Calculations on tetragonal Rh2TaSn (I4/mmm) with DFT (r2SCAN) (remark: the magnetic order is undecided) yield a largest atomic moment of 0.16 μB, a magnetisation of 0.08 T, a size of the spin polarisation at Fermi level of 22 % and a lead of parallel spins over the best other order of 1 meV per magnetic atom.

With DD-r2SCANH with spin-orbit coupling, we obtain for rhombohedral NaHgF3 (R3c) a computed band gap of 5.62 eV.

With DFT (PBEsol), we obtain for cubic ScTa3C4 (Pm-3m) a formation energy of -0.75 eV per atom.

Calculations on tetragonal ZrGa3SiTe (P4/nmm) with DFT (r2SCAN) yield a density of 6.16 g/cm³, an energy above competing phases of 164 meV/atom, a cohesive energy of 3.85 eV/atom and a states at Fermi level of 0.29 per eV per atom.